Calculated properties

GaSe (gallium selenide), 2D sheet / r2SCAN / softest optical mode frequency at q = 0 (negative if unstable): 58.49 cm-1
BeCdSSe (space group R3m) / PET-MAD-S 1.6+D3(BJ) (machine-learned potential) / softest optical mode frequency at q = 0 (negative if unstable): 67.41 cm-1
grattarolaite (Fe3PO7) / PET-OMat-S (machine-learned potential) (remark: not the ground state) / softest optical mode frequency at q = 0 (negative if unstable): 38.76 cm-1
CsCuO2 (cesium copper oxide) (space group No. 63) / PBEsol / softest optical mode frequency at q = 0 (negative if unstable): 54.75 cm-1
NbMo3 intermetallic (space group No. 221) / MACE-MPA-0 (machine-learned potential) / softest optical mode frequency at q = 0 (negative if unstable): 70.13 cm-1
Sb2STe2, 2D sheet / SevenNet-l3i5 (machine-learned potential) / softest optical mode frequency at q = 0 (negative if unstable): 35.54 cm-1
hexagonal-diamond Ge (space group P63/mmc), +2.4% uniaxial strain along [11-20] / Tersoff (force field) / softest optical mode frequency at q = 0 (negative if unstable): 107.9 cm-1
Sr2HfRuO6 (strontium hafnium ruthenium oxide) (space group No. 87) / MACE-MPA-0 (machine-learned potential) / softest optical mode frequency at q = 0 (negative if unstable): -36.21 cm-1
LuSi2TaO8 (space group I-4m2) / MACE-MPA-0 (machine-learned potential) / softest optical mode frequency at q = 0 (negative if unstable): 137.1 cm-1
TiNi3GeSi3 (space group No. 6) / MACE-MPA-0 (machine-learned potential) / softest optical mode frequency at q = 0 (negative if unstable): 77.96 cm-1
HfNi2 (space group Fd-3m), on the lattice of HfZn2 / PBEsol / softest optical mode frequency at q = 0 (negative if unstable): -36.67 cm-1
BaSr2MgGe2O8 (space group No. 164) / r2SCAN / softest optical mode frequency at q = 0 (negative if unstable): -80.63 cm-1